Simulation summary

Mo(C6H6)2/Mo(111) adsorption system
functional: r2SCAN+rVV10//rev-vdW-DF2
remark: the same calculation in rev-vdW-DF2 missed its lab check on binding energies
free energy of adsorption with harmonic vibrational contributions at 200 °C and 10 Pa: -0.58 eV
free energy of adsorption with harmonic vibrational contributions at 300 °C and 10 Pa: -0.32 eV
free energy of adsorption with harmonic vibrational contributions at 400 °C and 10 Pa: -0.07 eV

amorphous In-Zn mixed oxide with a molar In-to-Zn ratio of 1:1, O atom (bonded to 3 In and 1 Zn; 2.79 Å from the defect) at an O vacancy (charge +2; the missing O was bonded to 4 In; nearest metals In at 2.3 Å, In at 2.3 Å, In at 2.3 Å, In at 2.5 Å and In at 3.3 Å)
functional: HSE06 on r2SCAN geometries
remark: such values missed their lab check; a learned potential made the glass; the structure isn't a minimum in HSE06; includes a lasting rearrangement of the glass
C_Q (e²qQ/h) of ¹⁷O: 2.90 MHz

monoclinic Al7N8Sc (space group Cm), substitutional Ta on the Al site, atomically ordered alloy, substitution at the 2a Wyckoff site, 4 neighbouring N atoms, average site–N distance 1.91 Å
functional: DD-RSH-CAM
no-phonon line energy for hole trapping by the defect in charge state +1: 3.76 eV
relaxation energy for hole capture in charge state +1: 0.84 eV
mean phonon energy ħω for hole capture at q = +1: 83 meV
lower bound on the electron–phonon coupling strength (Huang–Rhys S) for hole capture at defect charge +1: 10.1
classical barrier ΔEb for non-radiative hole capture in the +1 charge state: 2.55 eV
Eem (radiative h⁺ capture, initial charge +1): 2.92 eV

orthorhombic Ni2Si (space group Pnma), stoichiometric composition
functional: RPBE + transition-state theory with r2SCAN vibrations
remark: the same calculation in r2SCAN missed its lab check on diffusion in compounds; a lower path may exist
Ea of the net-transport (non-tracer) diffusivity of Ni along b at 300 °C: 1.61 eV
lg D of Ni parallel to b at 100 °C, mass-transport diffusivity rather than tracer diffusivity, D in cm² s⁻¹: -24.0
lg D of Ni parallel to b at 300 °C, mass-transport diffusivity rather than tracer diffusivity, D in cm² s⁻¹: -16.4
lg D of Ni parallel to b at 400 °C, mass-transport diffusivity rather than tracer diffusivity, D in cm² s⁻¹: -14.3